Simulation summary

Task: estimate the DFT-PBEsol result for KGaF4(100) [No. 119] (3.7 Å slab) (remark: doubtful: the pseudopotential, basis or grid may have caused an error).
Answer: E_surf 0.11 J m-2

Q: What does PET-OMat-S (machine-learned potential) give for Ta2NbGe4Si2 [C222]?
A: The G_VRH is 104.5 GPa and the Young's modulus (Voigt–Reuss–Hill average) is 257.4 GPa.

Task: estimate the DFT-PBEsol result for the (010) surface of TaW [P2/m] (11.3 Å film).
Answer: E_surf 3.09 J m-2

Task: estimate the DFT-PBE result for ScAlO3(11-20) [No. 161] (7.7 Å slab).
Answer: mean distance to the closest neighbouring atom 1.887 Å, z_max − z_min of the slab's atomic positions 6.714 Å and shortest interatomic contact 1.811 Å

Q: What does WC+SOC give for the (001) surface of rock-salt HfC [Fm-3m] (13.9 Å film)?
A: The work function is 4.07 eV.
When HfC (Fm-3m) is measured, the work function is 3.3 eV (approximate value).

Q: What does DFT-PBE give for MoSiC2 [P3m1]?
A: The electronic DOS in a window of about ±0.4 eV centered on the Fermi energy is 0.409 states/eV per atom.

Task: estimate the DFT-PBEsol result for CdHgTe2(100) [No. 31] (4.6 Å slab).
Answer: mean distance to the closest neighbouring atom 2.737 Å, z_max − z_min of the slab's atomic positions 2.808 Å and shortest interatomic contact 2.735 Å

Task: estimate the DFT-PBEsol result for KHg2 [No. 74].
Answer: electronic DOS in a window of about ±0.4 eV centered on the Fermi energy 0.470 states/eV per atom

Q: What does DFT-PBE give for HgZnSe2(11-20) [No. 156] (4.1 Å slab) (remark: doubtful: it includes the strain energy of another functional's geometry)?
A: The E_surf is 0.17 J m-2.

Q: What does DFT-PBEsol give for Sn2SiGe3 [No. 156]?
A: The bulk modulus B is 60 GPa.

Q: What does DFT (LDA) give for hcp Sc(10-11) (5.0 Å slab) (remark: doubtful: it includes the strain energy of another functional's geometry)?
A: The E_surf is 1.26 J m-2.

Q: What does DFT-r2SCAN give for a neutral Li vacancy (V_Li) in a sheet of LiOH (24-atom supercell)?
A: The total magnetic moment per cell is 1 Bohr magnetons and the highest spin magnetic moment among all atomic sites is 0.085 Bohr magnetons.

Q: What does DFT-PBE give for the (11-20) surface of InGa2PAs2 [P3m1] (10.3 Å film)?
A: The CBM depth below vacuum is 4.05 eV.

Task: estimate the DFT-PBEsol result for a neutral S-on-Te antisite (site 1 of 3) in WMoSTe3 [P3m1] (under +2.4% of biaxial strain in the (0001) plane (on the ordered crystal's own axes), 24-atom cell).
Answer: calculated ε(lowest unoccupied) − ε(highest occupied) 0.000 eV

Q: What does DFT-PBEsol give for PtPdGeSi(010) [No. 11] (5.4 Å slab)?
A: The E_surf is 1.49 J m-2.

Task: estimate the DFT-PBEsol result for PdNiGe2(100) [No. 31] (7.0 Å slab).
Answer: E_surf 1.50 J m-2

Q: What does revPBE+D3(BJ) give for a neutral P vacancy (site 3 of 3) in In5P3Sb2 [Cm] (30-atom cell)?
A: The calculated ε(lowest unoccupied) − ε(highest occupied) is 0.000 eV.

Task: estimate the PBE+D3 result for CuPt-ordered GaAlAs2(11-20) [No. 160] (12.1 Å slab) (remark: doubtful: it includes the strain energy of another functional's geometry).
Answer: E_surf 0.84 J m-2

Task: estimate the PW91 result for In2AlN3(100) [No. 36] (5.1 Å slab) (remark: doubtful: it includes the strain energy of another functional's geometry).
Answer: E_surf 1.56 J m-2

Q: What does PBE+D3(BJ) give for a 2D form of Al2SeS [No. 186] (number of layers: 2)?
A: The mh* (harmonic average over directions) is 3.752 mₑ.

Q: What does DFT-PBE give for In2Ga2AlAs5(11-20) [No. 160] (8.4 Å slab)?
A: The ionization energy is 5.01 eV.

Q: What does DFT-HSE06 give for the (11-20) surface of Cs2PdC2 [P-3m1] (8.6 Å film)?
A: The calculated band-gap energy is 1.50 eV.

Q: What does PBE+D3(BJ) give for Bi substituting for W (site 1 of 2) in TaW2MoS8 [Pmm2] (1 in 4)?
A: The length of lattice vector a is 3.289 Å, the b is 12.03 Å, the lattice constant c is 5.660 Å, the average bond length at the dopant site (6 nearest neighbors) is 2.645 Å and the relative change in mean atomic volume is 5.792 %.

Q: What does PET-OMat-S (machine-learned potential) give for the (11-20) surface of GaBP2 [P3m1] (7.0 Å film)?
A: The E_surf is 0.49 J m-2.